Simulation summary

Al3BP4 (P-43m) | WC (remark: doubtful: it includes the strain energy of another functional's geometry) | excess enthalpy over a mechanical mixture of F-43m BP and F-43m AlP 159.4 meV atom⁻¹
AlBP2 (#115) | DFT-PBE (remark: doubtful: it includes the strain energy of another functional's geometry) | excess enthalpy over a mechanical mixture of F-43m BP and F-43m AlP 262.0 meV atom⁻¹
AlB3P4 (P-43m) | CHGNet 0.3.0 (machine-learned potential) | excess enthalpy over a mechanical mixture of F-43m BP and F-43m AlP 110.3 meV atom⁻¹